Calculated properties

amorphous oxide of In and Ga in the atomic ratio 1:1, In atom (bonded to 5 O; 3.40 Å from the defect) at an O vacancy (charge +2; the missing O was bonded to 2 In and 1 Ga; nearest metals In at 2.3 Å, In at 2.4 Å, Ga at 3.3 Å, In at 3.4 Å and In at 3.6 Å)
functional: r²SCAN
remark: not checked against measurements; a learned potential made the glass; without the cell's charged background, about 0.2 eV higher per unit of positive charge; with the core hole its sign may differ
initial-state ΔBE(In 1s) vs. the In mean in the defect-free film: 0.09 eV
initial-state chemical shift of the In 1s XPS binding energy from the same atom's defect-free value: 0.12 eV

Ga dangling bond back-bonded to three N atoms near the interface of SiO2 on the polar faces of Al0.25Ga0.75N, 0.6 Å into the Al0.25Ga0.75N from interface 1, the metal face, (0001), of Al0.25Ga0.75N against SiO2, total charge 0, reaction: Ga-F + H2O → Ga-OH + HF
functional: HSE06
remark: one path at one site in one model; more than one step, with one saddle converged; not checked against measurements
forward activation energy: 1.21 eV

wurtzite zinc oxide (P6_3mc), pair made of Ag at the Zn position and Li at the Zn position (Ag_Zn–Li_Zn), lowest-energy configuration for each charge state
functional: HSE06
remark: the pair may not be bound; not checked against measurements
(-1/-2) charge transition level above the VBM at -1.5% hydrostatic volume change: 1.785 eV
(-1/-2) charge transition level above the VBM at +1.5% hydrostatic volume change: 1.747 eV
defect level E(-1/-2) − Ev, (001) biaxial strain of -2%: 1.805 eV
(-1/-2) charge transition level above the VBM at -1% strain under uniaxial stress along [100], most favorable defect orientation: 1.755 eV
(-1/-2) charge transition level above the VBM at +1% strain under uniaxial stress along [100], most favorable defect orientation: 1.745 eV

Pbca-HfO2 (antipolar orthorhombic polymorph), on a (101) polar-phase template at +3% epitaxial strain, each phase in its own minimum-energy orientation
functional: HSE06 on r2SCAN+rVV10 geometries
remark: not checked against measurements
calculated bandgap: 5.87 eV

one additional O atom incorporated in an amorphous Cu50Ta50 matrix, one cell, most stable site, distances to neighboring Ta atoms 2.02, 2.05, 2.09 and 2.11 Å, without ZPE correction
functional: PBEsol on rescaled r2SCAN geometries
remark: not checked against measurements; a learned potential made the glass
incorporation energy per atom at the most stable site (triplet O2 gas reference): -3.94 eV

CCOH on the Al/Ru-terminated (110) surface of RuAl
functional: rev-vdW-DF2
remark: this method missed its lab check
formation energy taking CH4(g), H2O(g) and H2(g) as reference states: 2.97 eV

beta-gallium oxide (C2/m), pair made of Hf at the Ga position and Zn at the Ga position (Hf_Ga–Zn_Ga), charge +1, spin 1/2, on the Ga site with 4 O at a mean 1.84 Å and the Ga site with 6 O at a mean 2.00 Å, about C1 symmetry, nucleus: O with 3 Ga at 1.87 to 2.03 Å, 2.38 Å from the atom with the most spin
functional: PBEsol on HSE06 geometries
¹⁷O isotropic hyperfine coupling constant: -35.8 MHz
anisotropic part b of the ¹⁷O hyperfine interaction (A∥ = a_iso + 2b): -42.8 MHz
oxygen-17 quadrupole coupling constant (QCC): 0.86 MHz
integrated spin magnetization in the atom's Voronoi volume: 0.270 electrons

amorphous In-Ga-Zn-O (In:Ga:Zn = 2:1:3), O atom (neighbours Zn at 1.94 Å (which has 4 O), Ga at 1.96 Å (5 O), Zn at 2.03 Å (4 O), Zn at 2.06 Å (5 O); 3.04 Å from the defect) at an O vacancy holding one H (charge +1; as H on metal; the missing O was bonded to 1 In and 2 Zn; nearest metals Zn at 1.8 Å, In at 2.0 Å, Zn at 2.6 Å, Zn at 3.4 Å and Zn at 3.4 Å)
functional: LAK on r2SCAN geometries
remark: such values missed their lab check; a learned potential made the glass
¹⁷O C_Q: -2.56 MHz
quadrupolar asymmetry parameter ηQ: 0.64

Al2SiO5 with an amorphous structure, reaction Al-O + H2 → Al-H + H-O of one molecule with one Al-O bond, for one representative 1.74 Å Al–O bond, attacked Al coordinated by 4 O, leaving O by 3 Al, at 100° and 129° to the breaking bond
functional: r2SCAN+rVV10
remark: barely checked against measurements; a learned potential made the glass; other bonds change too; probably about 0.2 eV too low, to judge by coupled cluster on molecules; the search is unsure in glasses with a metal; the attacked bond doesn't fully break; a higher saddle may lie on the way
ΔE‡ (relative to the separated gas molecule and glass): 2.55 eV
activation barrier ΔE‡ referenced to the molecule's most stable precursor state at the bond: 1.46 eV

surface reaction N2O_ads → NO_ads + N_ads on Ir(111) with 7.8 × 10¹⁴ cm⁻² of preadsorbed Cl, 1.03 nm² of surface per periodic cell
functional: optB88-vdW//rev-vdW-DF2
remark: the same calculation in rev-vdW-DF2 missed its lab check on clean surfaces' barriers; the search may have missed a lower arrangement of the layer; an earlier saddle may be higher; it binds differently on the clean surface
transition-state energy relative to that on the clean surface, both referenced to the gas phase: 0.96 eV

tantalum(V) nitride (Ta3N5) (Cmcm), Au at the Ta position (Au_Ta), 8f site, 6-fold N coordination, ⟨d⟩ = 2.09 Å
functional: r2SCAN with HSE06 band edges
zero-phonon transition energy for hole capture by the q = -2 defect: 1.20 eV

aq. H2SO5 oxidation of GeH(OH)2-SiH3 (Ge-Si bond, SiGe cluster model), 3 extra waters included explicitly, relative to the preassociated etchant at 1 M, multistep oxidation path
functional: ωB97M-V/SMD//B3LYP-D4
remark: this method missed its lab check; ωB97M-V's barriers for Ge and SiGe are far above those from measured etch rates
gas-phase electronic term ΔE‡_gas of the Gibbs energy of activation at 25 °C: -13.3 kJ mol⁻¹
continuum solvation contribution to ΔG‡ at 25 °C: 34.9 kJ mol⁻¹
vibrational zero-point term in the activation Gibbs energy at T = 25 °C: -0.5 kJ mol⁻¹
thermal enthalpy part of the Gibbs energy barrier at 25 °C: -2.3 kJ mol⁻¹
−TΔS contribution to ΔG‡ at 25 °C: 58.7 kJ mol⁻¹

fluorite CoSi2 Σ5 (310)[001] symmetric tilt grain boundary with W replacing Co, 1.12 solute atoms/nm²
functional: PBEsol
remark: not checked against measurements; a lower structure may exist; a lower, rearranged form isn't counted
segregation energy at the most favorable site relative to the corresponding bulk CoSi2 site, negative if segregating: -2.13 eV

alpha-alumina (R-3c), pair made of Mg at the Al position and Mg at the Al position (Mg_Al–Mg_Al), charge -1, spin 1/2, about C1 symmetry, nucleus: O with 4 Al at 1.87 to 2.02 Å, 2.51 Å from the atom with the most spin
functional: PBEsol on HSE06 geometries
remark: the sign means little, as η is near 1
oxygen-17 quadrupole coupling constant (QCC): -0.93 MHz

a bilayer of H-WSeTe (Se-W-Te from the bottom) on H-WSeTe (Te-W-Se from the bottom) in AbA CbC stacking, sites lettered from the bottom, anions in capitals
functional: LDA
remark: not checked against measurements
absolute VBM position (referenced to the vacuum above): -4.290 eV
energy of the conduction band bottom with the top-side vacuum level set to zero: -3.555 eV

clean β-Si3N4(0001) surface, C atom (bonded to 2 H, N and C; C-N 1.49 Å, C-C 1.52 Å) of intact adsorbed SiH2(NEt2)2, surface coverage 0.67 nm⁻²
functional: HSE06 ΔSCF on r2SCAN+rVV10 geometries
remark: not checked against measurements; the surface is metastable, as it has a lower form; partly dissociated, with a bond stretched by over 18%; at best metastable, as a reacted form is lower
C 1s core-electron binding-energy shift referenced to the C with 2 H, N and C neighbours in gas-phase bis(diethylamino)silane: -0.38 eV

ZB gallium arsenide, pair made of S at the As position and a Ga-site vacancy (S_As–V_Ga), charge -1, spin 1/2, about Cs symmetry, nucleus: As with 4 Ga at 2.45 to 2.50 Å, 4.17 Å from the atom with the most spin, mean of 2 alike
functional: HSE06
arsenic-75 quadrupolar coupling constant CQ: 15.5 MHz
electric field gradient asymmetry parameter: 0.67
integrated spin magnetization in the atom's Voronoi volume: 0.041 electrons
spin-up minus spin-down s occupation in the atom's PAW sphere: 0.001 electrons
site-projected net spin of p character (PAW sphere): 0.024 electrons

amorphous oxide of In and Ga in the atomic ratio 1:2, In atom (bonded to 6 O; 3.98 Å from the defect) at interstitial H (charge +1; as a hydroxyl; nearest metals Ga at 2.5 Å, In at 2.6 Å, Ga at 2.7 Å, Ga at 2.8 Å and In at 3.2 Å)
functional: r²SCAN
remark: such values missed their lab check, which had only other elements; a learned potential made the glass
indium-115 quadrupolar coupling C_Q: 354 MHz
quadrupolar asymmetry parameter ηQ: 0.26

[Hf(C6H4O2)(OH)2(H2O)2](aq) + C6H6O2(aq) = [Hf(C6H4O2)2(H2O)3](aq) + H2O, ligand, in any protonation state: catecholate
functional: PBE0-D3(BJ)/SMD//B3LYP-D4 with 12 explicit outer waters
remark: not checked against measurements, and ωB97M-V/SMD's mean absolute error on binding constants is 2.5 log units
base-10 logarithm of the equilibrium constant at 25 °C: 6.2

Ge(100)(2×1) with every dimer capped by SH on one atom and H on the other, the SH groups all on the same side of the row, recoil ejection of H from the surface, outward normal impulse on an outermost hydrogen atom bound to 1 surface sulfur atom, 1.28 nm² simulation cell at 0 K
functional: PBEsol on r2SCAN geometries
remark: the same calculation in r2SCAN missed its lab check on differences between elements' cohesive energies
energy to remove a neutral H atom to infinity without relaxation: 3.73 eV

pristine MgO(100) surface, ligand transfer O* + BF3 → O-BF2* + F*, which hands F to a top Mg atom (originally bonded to 5 O), simulation cell with a 1.41 nm² cross-section parallel to the surface
functional: r2SCAN+rVV10
remark: not checked against measurements; a lower path may exist; the saddle may be that of another motion
Ea from the adsorbed state: 2.30 eV
apparent activation barrier relative to the separated reactants: -0.01 eV
transition-state energy relative to the final state, ETS − EFS: 0.03 eV

IGZO (InGaZnO4) (P2/m), Co at the Ga position (Co_Ga), Ga and Zn ordered in rows, charge -1, spin 3/2, about Cs symmetry, nucleus: Ga with 5 O at 1.85 to 2.20 Å, 3.31 Å from the atom with the most spin, mean of 2 alike
functional: r2SCAN on HSE06 geometries
remark: the sign means little, as η is near 1
e²qQ/h for ⁶⁹Ga: -15.2 MHz

F_O defect in a-In-Ga-Zn-O with a cation ratio of In:Ga:Zn = 1:3:2
functional: HSE06
remark: a learned potential made the glass; not checked against measurements
standard deviation over sites of the Fermi level, counted upwards from the conduction band minimum, at which the ion takes two electrons and parts into a neutral O vacancy and a distant ion (charge +1): 0.19 eV

the aqueous cleavage of the Sn-O bond of Sn(OH)3-OSn(OH)2CH3 (a cluster model of a tin-oxo resist) by H2O2 (keeping its O-O bond), 3 further explicit waters, etchant at 1 mol/L, a path on which the metal first binds the new group
functional: ωB97M-V/SMD//B3LYP-D4
remark: this method missed its lab check; the change with temperature is unreliable; the metal has fewer neighbors than in many solids, so may react far more easily than its film; the metal may hold too few waters; ωB97M-V's barriers on metals are below measured ones; forms with a further bridge, which can be much lower, were left out
Gibbs free energy of activation ΔG‡ at 80 °C for the greatest climb from the reactants or any previously reached minimum: 47.2 kJ mol⁻¹
per-bond log10 TST rate (rate in s⁻¹) for 1 M etchant at T = 80 °C: 5.9

reaction of HfH(CH3O)3 with H2 to form HfH2(CH3O)2 and CH3OH in the gas phase
functional: transition-state theory with Eckart tunneling on r2SCAN-D4//ωB97X-D3(BJ)
remark: the same calculation in ωB97M-V missed its lab check on rates
common logarithm of the high-pressure limiting rate coefficient in cm³ molecule⁻¹ s⁻¹ at 100 °C: -32.3
common logarithm of the high-pressure limiting rate coefficient in cm³ molecule⁻¹ s⁻¹ at 200 °C: -26.8
common logarithm of the high-pressure limiting rate coefficient in cm³ molecule⁻¹ s⁻¹ at 300 °C: -23.5
common logarithm of the high-pressure limiting rate coefficient in cm³ molecule⁻¹ s⁻¹ at 400 °C: -21.6

monoclinic zirconia (P2_1/c), Ni at the Zr position (Ni_Zr), net spin moment: 2 μB for charge +2, 1 μB for charge +1, metastable defect configuration for charge +2
functional: HSE06
remark: the same atoms are lower as another defect; the host also self-traps holes; from an extrapolated curve; such barriers missed their lab check, and real ones can be far lower
classical hole trapping barrier from configuration-coordinate potential energy curves, defect charge +1 before capture: 0.15 eV
nonradiative hole capture barrier in the Marcus approximation, charge state +1 before capture: 0.17 eV

diffusion of the F interstitial or interstitialcy along the Σ3 (111)[1-10] symmetric tilt grain boundary in rock-salt TiN
functional: r²SCAN
remark: not checked against measurements
segregation energy relative to the same defect in bulk TiN (negative = favourable): -2.20 eV

Si (Fd-3m) with S on 0.781% of the Si sites (3.9×10²⁰ cm⁻³), periodic array of neutral dopants, at the undoped r2SCAN lattice
functional: r²SCAN
mean normal strain (εxx + εyy + εzz)/3 on freeing the cell: -0.020 %
relative change in lattice parameter per unit dopant concentration: -0.51 Å³

isolated slab with 2 metal-atom layers built from bulk P21/c Hf0.5Zr0.5O2 in the (111) orientation, alternating Hf and Zr planes, 4 O per surface per 49 Å² cell replaced by 2 F each
functional: r2SCAN+rVV10
remark: not checked against measurements; it may have no barrier to the lower form; only metastable
E − E_min (E_min: lowest energy found for this film): 40 meV per cation

amorphous SiO2 surface bearing 4.1 OH groups per nm², reaction O-H* + O-SiI3* → (O)2SiI2* + HI (later ligand exchange; following O-H* + SiI4 → O-SiI3* + HI; the grafted Si is bonded to one O of the surface), cell cross-section 1.45 nm² parallel to the surface
functional: RPBE//r2SCAN+rVV10
remark: not checked against measurements; one patch of a glass that a learned potential made
ΔE_rxn (separated products): 0.14 eV
reaction energy ΔE before by-product desorption, products adsorbed: 0.32 eV
desorption energy of the gaseous product: -0.18 eV

the reaction AlI4* → AlI3* + I* on Al/Cu-terminated η2-CuAl(001) (axes b < c < a)
functional: harmonic transition-state theory on r2SCAN+rVV10//rev-vdW-DF2
remark: the same calculation in rev-vdW-DF2 missed its lab check on barriers
log10 of the forward rate constant in s⁻¹ at 200 °C: 11.8
log10 of the forward rate constant in s⁻¹ at 300 °C: 11.9
log10 of the forward rate constant in s⁻¹ at 400 °C: 11.9
common logarithm of the rate constant of the back reaction in s⁻¹ per site, at 300 °C and unit coverages: 10.8

gaseous CH3CO, name: acetyl radical
functional: binary-encounter-Bethe (BEB) theory on G0W0 levels//ωB97X-D3(BJ)
remark: this method missed its lab check
peak electron-impact total ionization cross section (TICS): 6.19 Å²